LDA predicts that zinc blende Zn0.67Mg0.33O with S on 2.08% of the anion sites (zero external stress, random alloy modelled by one Zn32Mg16O47S SQS) (remark: not checked against measurements) has an energy difference from the wurtzite phase, E − E_wurtzite of 22.4 meV per formula unit. transition-state theory on r2SCAN+rVV10 with PBEsol's prefactor gives an isolated In atom adsorbed at the B-type ledge of Ru(0001) (triangular microfacet geometry) (remark: this method missed its lab check on barriers; the program warned about an electronic state; the slab's magnetism may be an artefact) a hop-over (roll-over) step-descent rate per path at 25 °C of 200000 s⁻¹, a hop-over (roll-over) step-descent rate per path at 100 °C of 4.5e+06 s⁻¹, a hop-over (roll-over) step-descent rate per path at 250 °C of 1.6e+08 s⁻¹ and a hop-over (roll-over) step-descent rate per path at 400 °C of 1.1e+09 s⁻¹. RPBE//rev-vdW-DF2 gives tmm adsorbed on Al-terminated NiAl(100) (tmm: trimethylenemethane) (remark: the same calculation in rev-vdW-DF2 missed its lab check) a formation energy w.r.t. CH4(g) + H2(g) of 3.01 eV. RPBE//rev-vdW-DF2 predicts that breakdown of Pt(CH3)2(CO)2 already adsorbed on platinum (111) into Pt(CH3)2(CO)* and CO* (remark: this method puts whole depositions too far uphill) has a reaction energy E_rxn, non-interacting separate adsorbates of -0.32 eV. r2SCAN predicts that vacancy-mediated cadmium diffusion in NiSi2 (space group #225) (Si-site substitutional–vacancy pair, vacancy also on the Si site) (remark: not checked against measurements) has an E_b(solute–vacancy), with E_b > 0 for attraction of -0.14 eV. r2SCAN on HSE06 geometries gives cadmium at the aluminum position in α-Al2O3 (space group #167) (charge 0, spin 1/2, about C1 symmetry, nucleus: O with 3 Al at 1.87 to 2.01 Å and 1 Cd at 2.18 Å, with the most spin) a ¹⁷O quadrupolar coupling constant C_Q of -3.81 MHz and a Voronoi atomic spin population ρ of 0.254 electrons. r2SCAN on r2SCAN+rVV10 geometries gives an N atom (bonded to 2 C and Hf, and to Ti of the surface; one of 3 alike) of intact adsorbed Hf(NEtMe)4 on bare TiN(100) (coverage 0.56 per nm²) a N Bader charge (ground state) of -1.28 e and a spread of initial-state N 1s binding-energy shifts over like sites (maximum minus minimum) of 0.25 eV. r2SCAN gives a Zn atom (bonded to 4 O; 3.56 Å from the defect) at an O vacancy (charge +2; the missing O was bonded to 1 In and 2 Zn; nearest metals Zn at 2.0 Å, Zn at 2.1 Å, In at 2.2 Å, Zn at 3.4 Å and Zn at 3.6 Å) in amorphous oxide of In and Zn in the atomic ratio 1:1 (remark: not checked against measurements; a learned potential made the glass; without the cell's charged background, about 0.2 eV higher per unit of positive charge; with the core hole its sign may differ) a Zn 1s XPS binding energy shift (initial-state approximation) referenced to the mean of all Zn sites in the defect-free film of 0.38 eV and a change in the atom's initial-state Zn 1s binding energy on introducing the defect of 0.06 eV. PBEsol predicts that carbon substituted on an Si site at the coincidence interface of tetragonal MoSi2(110) with O-terminated low (α) quartz SiO2(0001) (1 solute per 1.59 nm², 9:7 surface unit cell match, twist angle 19°, SiO2 strain 4.4% and 4%) (remark: not checked against measurements; an idealized interface, with no sites tried inside the SiO2; the partner has distorted; the solute relaxes over 1 Å off that site) has an energy of the solute at its most stable segregation site minus that on a substitutional site in bulk MoSi2 of -2.01 eV. rev-vdW-DF2 gives Cl* on Ni/Si-terminated NiSi(111) bearing 7.8 Ni* per nm² (lateral cell area: 1.16 nm²) a closest Cl(ads)–Ni(surf) contact of 2.23 angstrom. RPBE//rev-vdW-DF2 gives the dissociation of adsorbed CHCCCHO into adsorbed CHCCCO and H on Ir(100) an activation energy from the adsorbed reactant of 0.38 eV. PBEsol predicts that the band of the O-H stretch of hydrogen-bonded OH bonded to Si (one mode per cell) at the reacting site after the step O-Hf(C5H5)(OH)2* + H2O → O-Hf(OH)3* + CpH (earlier: HfCp(NMe2)3 binds at O-H and loses NMe2 as HNMe2, then H2O replaces the grafted group's NMe2 with OH, releasing HNMe2 (twice)) on alpha-cristobalite SiO2 (101) surface carrying 4.9 × 10¹⁴ single silanols/cm² (A_cell = 1.6 nm²) (remark: not checked against measurements; the product may have lower forms; rough, from few k-points) has an IR band intensity per simulation cell (sum over both field directions parallel to the surface) of 1800 km/mol. r2SCAN gives an O atom (bonded to 1 Ga and 2 Zn; to 1 Ga and 3 Zn without the defect; 2.91 Å from the defect) at an O vacancy (charge +2; the missing O was bonded to 4 Zn; nearest metals Zn at 1.9 Å, Zn at 2.0 Å, Zn at 2.3 Å, Zn at 2.4 Å and Ga at 2.9 Å) in amorphous oxide of Ga and Zn in the atomic ratio 1:5 (remark: such values missed their lab check; a learned potential made the glass) a C_Q(¹⁷O) of 4.89 MHz and an EFG asymmetry parameter η of 0.29. HISS predicts that a Ge dangling bond (backed by two Ge and one Si) with B in place of the Ge near the interface of SiO2 on relaxed Si0.25Ge0.75(001) (0.5 Å from interface 2 on the Si0.25Ge0.75 side) (remark: one site in one model; the same calculation in HSE06 missed its lab check) has an energy of the 0/-1 transition level relative to the valence-band edge of Si0.25Ge0.75 of 0.73 eV. rev-vdW-DF2 gives the reaction HfNF3* → HfNF2* + F* on Hf/N-terminated HfN(100) (remark: this method puts whole depositions too far uphill) a reaction energy E_rxn, non-interacting separate adsorbates of 0.61 eV. r2SCAN+rVV10//rev-vdW-DF2 gives the elementary step CH3C(CH)N* → CH2C(CH)N* + H* at the Co/Si-terminated (110) surface of CoSi2 (remark: not checked against measurements) a reaction energy E_rxn, non-interacting separate adsorbates of -0.20 eV. DD-PBE0 on HSE06 geometries gives Zr on Hf's site next to interstitial Cu in monoclinic HfO2 (space group P21/c) (charge +2, spin 1/2, about C1 symmetry, nucleus: O with 1 Cu at 1.91 Å and 3 Hf at 2.15 to 2.21 Å, 1.91 Å from the atom with the most spin) a ¹⁷O Fermi contact term of -38.9 MHz, a ¹⁷O dipolar hyperfine coupling T (A∥ = a_iso + 2T) of -16.7 MHz, a ¹⁷O quadrupolar coupling constant C_Q of -3.33 MHz and a Voronoi atomic spin population ρ of 0.092 electrons. PBEsol on rescaled r2SCAN geometries predicts that Cu2Al3 (space group #164) (remark: not checked against measurements) has a ballistic conductance per cross-sectional area of the bulk crystal for [1-210] transport at 300 K of 0.580 ×10¹⁵ S/m². HSE06 predicts that Hf on Al's site next to Zn on Al's site in wurtzite AlN (space group P63mc) (charge -1, spin 1/2, about Cs symmetry, nucleus: N with 3 Al at 1.87 to 1.89 Å and 1 Hf at 2.13 Å, 2.13 Å from the atom with the most spin) (remark: rough, as it's sensitive to the k-mesh) has a ¹⁴N HFC principal value A_ii (lowest in magnitude) of 4.42 MHz, a principal component of A(¹⁴N) with the second-largest magnitude of 4.60 MHz, a ¹⁴N hyperfine A-tensor eigenvalue with the largest absolute value of 8.41 MHz and a core spin-polarisation contribution to the ¹⁴N Fermi contact term of -0.63 MHz. r2SCAN on HSE06 geometries gives the zirconium-silicon pair (Zr_La–Si_La) in hexagonal La2O3 (charge +1, spin 1/2, about Cs symmetry, nucleus: O with 5 La at 2.45 to 2.89 Å, 3.31 Å from the atom with the most spin, mean of 2 alike) (remark: this charge is never the stable one; in a test radical the isotropic part was over 25% off the all-electron value) a ¹⁷O Fermi contact term of -7.24 MHz and a ¹⁷O dipolar hyperfine coupling T (A∥ = a_iso + 2T) of -1.49 MHz. LDA on r2SCAN+rVV10 geometries predicts that a shorted metal-ferroelectric-metal structure of Pca2_1 Hf0.5Zr0.5O2(001) with Ti-terminated TiN(111) as top and bottom electrodes (8 cation planes thick, ordered alloy, rock-salt TiN strained to fit the film, abrupt single-domain model, polarization counted from cubic fluorite, with W in place of all the outermost cations and 1 O added for each outermost cation at its top interface, polarized toward the top interface) (remark: the same calculation in HSE06 missed its lab check; sensitive to spin) has a Φ_n (P pointing away from the interface) of 0.85 eV, an electron barrier height for polarization directed toward the interface of 2.00 eV, a Schottky barrier for holes Φ_Bp (P away from the contact) of 3.20 eV and a hole barrier Φ_h at the interface with positive bound polarization charge of 2.05 eV. harmonic transition-state theory on RPBE//rev-vdW-DF2 gives the reaction SiBrI* → SiI* + Br* on Si-terminated HfSi(210) (axes b < c < a) a lg(k_fwd/s⁻¹) at 200 °C of 11.5, a lg(k_fwd/s⁻¹) at 300 °C of 11.7, a lg(k_fwd/s⁻¹) at 400 °C of 11.9 and a base-10 logarithm of the per-site reverse rate constant in s⁻¹ at 300 °C and unit coverages of 9.0. HISS predicts that the oxygen-nitrogen pair (O_i–N_Si) in diamond cubic Si (total magnetic moment 0 μB for q = +1 and 1 μB for q = 0) has a total mass-weighted distortion ΔQ (+1/0) of 5.07 amu^½ Å and a peak atomic displacement for the +1/0 charge-state pair of 0.62 angstrom. LAK ΔSCF on r2SCAN geometries predicts that a metal with a share of the trapped electrons at an O vacancy holding one H (charge -1; with two electrons trapped on metals) in amorphous In-Ga-Zn oxide (In:Ga:Zn = 1:3:6) (remark: not checked against measurements; a learned potential made the glass; without the cell's charged background, about 0.2 eV higher per unit of positive charge; some sites may ionize in a larger cell; some sites aren't minima in HSE06; some sites include a lasting rearrangement of the glass; most sites are probably less stable than at charge +1) has a ΔE_B(Ga 2p) relative to the Ga average in the defect-free film (mean of 23 sites where the atom is Ga) of -0.59 eV, a lowest shift in Ga 2p core-electron binding energy (ΔCEBE) among 23 gallium sites, measured from the gallium mean in the defect-free film of -1.08 eV and a Ga 2p core-level binding energy shift relative to the Ga average in the defect-free film (maximum over 23 sites where the atom is Ga) of -0.16 eV. r2SCAN predicts that a Ga atom (bonded to 5 O; to 4 O without the defect; 2.55 Å from the defect) at an O vacancy holding two H (charge 0; as two H on metals; the missing O was bonded to 1 In, 1 Ga and 1 Zn; nearest metals Ga at 1.7 Å, Zn at 2.1 Å, In at 2.2 Å, Zn at 3.4 Å and Ga at 3.5 Å) in amorphous In-Ga-Zn-O (In:Ga:Zn = 2:1:2) (remark: not checked against measurements; a learned potential made the glass; with the core hole its sign may differ) has a Ga 1s XPS binding energy shift (initial-state approximation) referenced to the mean of all Ga sites in the defect-free film of 0.11 eV and a change in the atom's initial-state Ga 1s binding energy on introducing the defect of -0.20 eV. r2SCAN on r2SCAN+rVV10 geometries gives a C atom (bonded to O and 2 C) of intact adsorbed acetylacetone (enol) on pristine GaN (10-10) facet (coverage = 1.01/nm2) (remark: at best metastable, as a reacted form is lower; less sure, as electrons probably drifted into a level that the hole pulls down) a C Bader charge (core-hole state, incl. hole charge) of -0.34 e and a Bader electrons gained by the adsorbate upon core-hole creation (overestimates the charge transfer) of 0.38. r2SCAN gives CeO2 (space group #225) (fluorite structure, (001)[100] shear, other stress components relaxed) a Cauchy shear stress τ under 21% shear deformation of 11.3 GPa and a Cauchy shear stress τ under 24.5% shear deformation of 12.9 GPa. rev-vdW-DF2 predicts that a parallel bilayer of CdI2-type ZnCl2 on GaS in AbbA AbC stacking (registry given bottom first, anions in caps, strained to a shared lattice constant a) (remark: not checked against measurements) has a stacking energy relative to AbbA BcA of 51.78 meV per unit cell, an interlayer distance between facing atomic planes of 3.670 angstrom and a potential step (top vacuum minus bottom vacuum) of 31.8 mV. HSE06 gives a vacancy of O next to a vacancy of Y in cubic Y2O3 (space group Ia-3) (charge -2, spin 1/2, on the Y site with 6 O at a mean 2.28 Å, about C1 symmetry, nucleus: O with 4 Y at 2.22 to 2.34 Å, 4.29 Å from the atom with the most spin) a ¹⁷O Fermi contact term of -10.8 MHz, a ¹⁷O dipolar hyperfine coupling T (A∥ = a_iso + 2T) of -2.46 MHz, a Voronoi atomic spin population ρ of 0.047 electrons, a net s-electron spin within the atom's projector augmented-wave sphere of 0.001 electrons and a site-projected net spin of p character (PAW sphere) of 0.011 electrons. ωB97X-D3(BJ) gives the gas-phase ligand exchange Ru(C2H5)Cp(CO)2 + TiCl4 → RuCpCl(CO)2 + Ti(C2H5)Cl3 a ΔS_r(T = 298 K, P = 1 bar) of 30.5 J/(mol K) and a ZPE contribution to the enthalpy of reaction of -5.5 kJ/mol. DD-RSH-CAM predicts that bismuth at the aluminum position in AlSb (space group #216) (remark: a charge may not be stable) has a maximum stable charge state, q_max of 2 e. LAK on r2SCAN geometries gives an In atom (neighbours O at 2.09, 2.13, 2.15, 2.19 and 2.22 Å; H at 1.83 Å; nearest metal Zn at 2.85 Å; 1.83 Å from the defect) at interstitial H (charge -1; as H on metal; nearest metals In at 1.8 Å, In at 1.9 Å, Zn at 2.7 Å, Zn at 3.0 Å and In at 3.2 Å) in amorphous In-Ga-Zn oxide (In:Ga:Zn = 2:1:1) (remark: such values missed their lab check, which had only other elements; a learned potential made the glass; usually not the lowest form at this charge) a C_Q(¹¹⁵In) of 181 MHz and an EFG asymmetry parameter η of 0.32.